First-principles data

crystal; space group; case; theory; remark; result
La4SSe5; Immm; neutral Se vacancy (site 1 of 2), 30-atom cell; optB88-vdW; doubtful: the moment doesn't fit the electron count, so bands are partly filled on this k-mesh; "total spin magnetic moment of the cell 0.668 μ_B; maximum site-projected spin moment 0.155 μ_B"
Pt14MoV; P4/mmm; neutral v_{Pt} center (site 1 of 5), supercell size: 32 atoms; r2SCAN; doubtful; total spin magnetic moment of the cell 1.041 μ_B
In3Si3PTe8; P1; mid pair; r2SCAN+D3(BJ)-ATM; doubtful: the moment doesn't fit the electron count, so bands are partly filled on this k-mesh; "total spin magnetic moment of the cell 0.729 μ_B; maximum site-projected spin moment 0.047 μ_B"
delafossite InAgO2; R-3m; silver-site vanadium, 1 of 13 replaced; LDA; doubtful: the moment doesn't fit the electron count, so bands are partly filled on this k-mesh; "total spin magnetic moment of the cell 2.66 μ_B; maximum site-projected spin moment 2.608 μ_B"
Ga2Cd3GeO8; Cm; neutral V_{Cd} center (site 2 of 3), supercell size: 28 atoms; mBEEF; -; "total spin magnetic moment of the cell 2 μ_B; maximum site-projected spin moment 0.632 μ_B"
Ag2SiS3; Cc; Zn substituting for Ag (site 1 of 2), 1 in 12; r2SCAN; -; "total spin magnetic moment of the cell 1 μ_B; maximum site-projected spin moment 0.216 μ_B"
M-type TaGdO4; C2/c; Na_{Ta} center, 1 of 4 replaced; r2SCAN+SOC; -; "total spin magnetic moment of the cell 23.91 μ_B; maximum site-projected spin moment 6.721 μ_B; largest absolute orbital contribution to an atom's magnetic moment 0.024 μ_B"
MnCaSrO4; I4mm; neutral V_{Sr} center, supercell size: 28 atoms; r2SCAN; -; "total spin magnetic moment of the cell 0.025 μ_B; maximum site-projected spin moment 2.477 μ_B"
InGa3Al4As8; Pm; neutral As vacancy (site 7 of 8), 64-atom cell; LDA; doubtful: the moment doesn't fit the electron count, so bands are partly filled on this k-mesh; "total spin magnetic moment of the cell 0.750 μ_B; maximum site-projected spin moment 0.169 μ_B"
InAl3N4; Pm; neutral N vacancy (site 6 of 8), 32-atom cell; LDA; doubtful: the moment doesn't fit the electron count, so bands are partly filled on this k-mesh; "total spin magnetic moment of the cell 0.626 μ_B; maximum site-projected spin moment 0.046 μ_B"
wurtzite CdS; P63mc; Ni substituting for Cd, 1 in 18; r2SCAN; -; "total spin magnetic moment of the cell 2 μ_B; maximum site-projected spin moment 1.416 μ_B"
beta-Si3N4; -; Rh_{Si} center, 1 of 18 replaced; PBEsol; -; "total spin magnetic moment of the cell 1 μ_B; maximum site-projected spin moment 0.395 μ_B"